crystal, symmetry, method, 400–700 nm absorption cross section per volume of a sphere in water in the small-particle limit [μm²/μm³], 700–1350 nm absorption cross section per volume of a sphere in water in the small-particle limit [μm²/μm³]
SrAu3Zn2, P6/mmm, DFT (r2SCAN), 35, 2.0